Computed values

formula, symmetry, case, theory, calculated band gap [eV]
trigonal Zn6CuZr2, "P-3m1, trigonal", -, r²SCAN, 0.00
hexagonal CuMgAs, "P63mc, hexagonal", "(10-10) facet, 17.7 Å film", PBEsol, 0.00
orthorhombic Au2CsP, "Cmcm, orthorhombic", "(010) facet, 14.4 Å film", HSE12s, 1.63
monoclinic AlScGe, "C2/m, monoclinic", "(100) facet, 4.1 Å film", r²SCAN, 0.00